Computed values

1. MoSeTe in R3m, sheared by +2.25% between the [1-100] and [11-20] axes: PBE+D3(BJ) (remark: without LO-TO splitting) ω_max(Γ) 316 1/cm
2. Pb2YNbO6 in Fm-3m: LDA computed minimum direct energy gap 2.264 eV
3. TiNiSi2 in P4/mmm, +1.6% uniaxial strain along [001]: rSCAN computed energy band gap 0.00 eV
4. HfZr2N3 in C2/m, C2/m atomic arrangement with 44% mixed pairs: PET-OMAD-S (machine-learned potential) ΔH_f -1.97 eV per atom